Computed values

- orthorhombic Ga(SeH)Se (space group No. 33): DFT-r2SCAN VB1–VB2 splitting 0.12 eV
- triclinic HgAl₂Te₃S (space group No. 1): r2SCAN+rVV10 VB1–VB2 splitting 0.03 eV
- K2Hg3Sn2S8 (space group Aea2): r2SCAN+rVV10 VB1–VB2 splitting 0.00 eV
- hexagonal RbK₂Bi (space group No. 187): r2SCAN+rVV10 VB1–VB2 splitting 0.00 eV
- trigonal AcPdBr (space group No. 164): r2SCAN+rVV10 VB1–VB2 splitting 1.34 eV
- tetragonal ScSnTaO₆ (space group No. 102): DFT-r2SCAN VB1–VB2 splitting 0.28 eV
- monoclinic Sr₃UN₄ (space group No. 13): DFT-r2SCAN VB1–VB2 splitting 0.00 eV
- trigonal CsPa(AsO₄)₂ (space group No. 164): DFT-r2SCAN VB1–VB2 splitting 0.00 eV